formula	system	functional	remark	Bader charge q_mol of the molecule [e]	bond length of the molecule [Å]	maximum displacement magnitude among the glass matrix atoms [Å]	glass strain energy [eV]
GeSe₂ in the amorphous state	one N2 molecule, at rest in the lowest-energy site of one cell, centered 3.61 Å from the nearest atom of the pristine glass, shortest contact N–Se 3.53 Å	r2SCAN+rVV10	a learned potential made the glass	-0.05	1.113	0.14	0.01